DFT results

Task: estimate the transition-state theory on r²SCAN+rVV10 result for H2O adsorbed on a full inhibitor layer of iodoethane (bound by EtI → C2H5* + I*; 1.7 per nm²) on a-HfO₂ with an OH site density of 6.7 sites/nm² (cell footprint 1.19 nm², gas pressure set to 10 Pa) (remark: this method missed its lab check on layers' densities and losses; one patch of a glass that a learned potential made).
Answer: log10(equilibrium coverage) of the molecularly adsorbed species at 250 °C, as a fraction of sites and with reactions neglected -4.0

Task: estimate the transition-state theory on optB88-vdW//r²SCAN+rVV10 result for tricarbonyl(trimethylenemethane)ruthenium adsorbed on a full inhibitor layer of acetone (bound by acetone → C3H5O* + ½ H2; 3.4 per nm²), less one molecule per cell, on clean TiN(100) (cell footprint 1.78 nm², gas pressure set to 10 Pa) (remark: not checked against measurements; with estimated vibrations).
Answer: log10(equilibrium coverage) of the molecularly adsorbed species at 250 °C, as a fraction of sites and with reactions neglected -6.3

Task: estimate the transition-state theory on r²SCAN+rVV10 result for bis(ethylcyclopentadienyl)ruthenium adsorbed on a full inhibitor layer of butyl(dimethylamino)dimethylsilane (bound by SiMe2(nBu)(NMe2) → SiC8H20N* + ½ H2; 1.9 per nm²), less one molecule per cell, on Ru(0001) (clean surface) (cell footprint 1.57 nm², gas pressure set to 10 Pa) (remark: not checked against measurements; the inhibitors move aside, over an unknown barrier; with estimated vibrations).
Answer: log10(equilibrium coverage) of the molecularly adsorbed species at 250 °C, as a fraction of sites and with reactions neglected -2.9

Q: What does transition-state theory on r²SCAN+rVV10 give for bis(acetylacetonato)dioxomolybdenum adsorbed on a full inhibitor layer of acetic acid (bound by AcOH → C2H3O2* + ½ H2; 7.4 per nm²), less one molecule per cell, on W(110) (clean surface) (cell footprint 1.48 nm², gas pressure set to 10 Pa) (remark: not checked against measurements; with estimated vibrations)?
A: The log10(equilibrium coverage) of the molecularly adsorbed species at 250 °C, as a fraction of sites and with reactions neglected is -8.0.